crystal	symmetry	method	remark	result
SrCdSbH	P3m1	HLE17	-	hole effective mass mh* harmonically averaged over directions 0.230 mₑ
Li₂CdSiSe₃Te	Cm	PBEsol	-	hole effective mass mh* harmonically averaged over directions 0.906 mₑ; isotropic shear modulus μ (Hill approximation) 13.68 GPa; Young's modulus (Voigt–Reuss–Hill average) 36.35 GPa; largest normal-mode wavenumber at the simulation cell's Brillouin-zone center 425.8 cm⁻¹; polycrystalline Poisson's ratio ν (Hill average) 0.329; polycrystalline P-wave velocity 3.516 km s⁻¹
AgSc₂AsSe₂	I4̄m2	PBEsol	-	hole effective mass mh* harmonically averaged over directions 0.859 mₑ; isotropic shear modulus μ (Hill approximation) 6.52 GPa; Young's modulus (Voigt–Reuss–Hill average) 18.82 GPa; second-order elastic constant C11 73.68 GPa; second-order elastic constant C12 52.59 GPa
In₂B₃N₅	I4̄m2	r2SCAN	doubtful	hole effective mass mh* harmonically averaged over directions 0.500 mₑ
LiScSTe	Cc	PBEsol	doubtful	hole effective mass mh* harmonically averaged over directions 2.648 mₑ
NaAuGeSe2	P2/c	r2SCAN	-	hole effective mass mh* harmonically averaged over directions 0.398 mₑ
SrAsH	P2₁/m	PBEsol	-	hole effective mass mh* harmonically averaged over directions 0.231 mₑ; isotropic shear modulus μ (Hill approximation) 22.20 GPa; Young's modulus (Voigt–Reuss–Hill average) 55.49 GPa; polycrystalline Poisson's ratio ν (Hill average) 0.250; polycrystalline P-wave velocity 3.971 km s⁻¹
NaAg4Cl5	I4/mmm	rev-vdW-DF2	-	hole effective mass mh* harmonically averaged over directions 0.828 mₑ
K2HfWO6	Fm-3m	MS-B86bl	doubtful	hole effective mass mh* harmonically averaged over directions 1.593 mₑ
barium strontium silver telluride Ba₃SrAg₄Te₆	Cm	r2SCAN	-	hole effective mass mh* harmonically averaged over directions 0.399 mₑ
Ag3TaSe4	P-43m	rMS-RPBEl	-	hole effective mass mh* harmonically averaged over directions 0.676 mₑ
Zn₂Hf₂SO₅	P1	r2SCAN	-	hole effective mass mh* harmonically averaged over directions 1.403 mₑ; largest normal-mode wavenumber at the simulation cell's Brillouin-zone center 723.6 cm⁻¹; formation energy referenced to the R3c phases of ZnHfO₃ and ZnHfS₃ 39.58 meV per atom
ordered In₀.₈Ga₀.₂As	I4̄	TASK	-	hole effective mass mh* harmonically averaged over directions 0.098 mₑ
CsK3Pb4O6	R3	HSE06	-	hole effective mass mh* harmonically averaged over directions 0.349 mₑ; isotropic shear modulus μ (Hill approximation) 11.90 GPa; Young's modulus (Voigt–Reuss–Hill average) 29.55 GPa; largest normal-mode wavenumber at the simulation cell's Brillouin-zone center 583.4 cm⁻¹; formation energy referenced to the I213 phases of K₂Pb₂O₃ and Cs₂Pb₂O₃ 12.50 meV per atom; polycrystalline Poisson's ratio ν (Hill average) 0.241
Cs3BS2O	Pm	r2SCAN	doubtful	hole effective mass mh* harmonically averaged over directions 5.010 mₑ
Al₂In₂PAsSb₂	Fmm2	TASK	-	hole effective mass mh* harmonically averaged over directions 0.196 mₑ
indium gallium aluminum selenide In₂GaAlSe₄	C2	PBEsol	-	hole effective mass mh* harmonically averaged over directions 0.504 mₑ; isotropic shear modulus μ (Hill approximation) 7.03 GPa; Young's modulus (Voigt–Reuss–Hill average) 19.29 GPa; polycrystalline Poisson's ratio ν (Hill average) 0.372; polycrystalline P-wave velocity 2.635 km s⁻¹
CsLi₂AsBr₆	R3̄	LDA	-	hole effective mass mh* harmonically averaged over directions 2.171 mₑ
SrMg₂SbBi	P3m1	PBEsol	-	hole effective mass mh* harmonically averaged over directions 0.158 mₑ; isotropic shear modulus μ (Hill approximation) 25.21 GPa; Young's modulus (Voigt–Reuss–Hill average) 62.10 GPa; second-order elastic constant C11 74.71 GPa; second-order elastic constant C12 24.67 GPa
half-Heusler TiIrSb	F4̄3m	AM05	-	hole effective mass mh* harmonically averaged over directions 0.567 mₑ
LuLiSTe	R3̄m	PBEsol	-	hole effective mass mh* harmonically averaged over directions 0.666 mₑ; isotropic shear modulus μ (Hill approximation) 19.70 GPa; Young's modulus (Voigt–Reuss–Hill average) 52.39 GPa; second-order elastic constant C11 73.49 GPa; second-order elastic constant C12 46.52 GPa
Mg₂Hg₄Se₃S₃	P1	r2SCAN	-	hole effective mass mh* harmonically averaged over directions 0.226 mₑ; largest normal-mode wavenumber at the simulation cell's Brillouin-zone center 342.3 cm⁻¹; formation energy referenced to the Imm2 phases of MgHg₂S₃ and MgHg₂Se₃ -3.555 meV per atom
calcium tantalum vanadium oxide CaTaVO₆	Cm	PBEsol	-	hole effective mass mh* harmonically averaged over directions 5.250 mₑ; largest normal-mode wavenumber at the simulation cell's Brillouin-zone center 989.4 cm⁻¹; isotropic shear modulus μ (Hill approximation) 18.02 GPa; Young's modulus (Voigt–Reuss–Hill average) 43.13 GPa; polycrystalline Poisson's ratio ν (Hill average) 0.197; polycrystalline P-wave velocity 3.365 km s⁻¹
Ca₂ThTe₃S	Amm2	r2SCAN	doubtful	hole effective mass mh* harmonically averaged over directions 1.515 mₑ
lanthanum hafnium oxide La₂Hf₂O₇	C2/m	PBEsol	doubtful	hole effective mass mh* harmonically averaged over directions 1.686 mₑ
Cd₄SnSiO₈	I4̄	TASK	-	hole effective mass mh* harmonically averaged over directions 2.059 mₑ
radium gallium bromide RaGa₂Br₆	R3	r2SCAN+D3(BJ)	doubtful	hole effective mass mh* harmonically averaged over directions 2.343 mₑ
ordered MgSe₀.₇₅Te₀.₂₅	Cm	EV93	doubtful	hole effective mass mh* harmonically averaged over directions 0.693 mₑ
SnPb3F4Br4	Cm	SOGGA	-	hole effective mass mh* harmonically averaged over directions 0.450 mₑ
cesium potassium bromide CsK₂Br₃	Immm	PBEsol	doubtful	hole effective mass mh* harmonically averaged over directions 1.323 mₑ
NaLiPbGeS4	I-4	LDA	-	hole effective mass mh* harmonically averaged over directions 0.617 mₑ
PbGe₂Br₆	C2/m	r2SCAN	doubtful	hole effective mass mh* harmonically averaged over directions 4.705 mₑ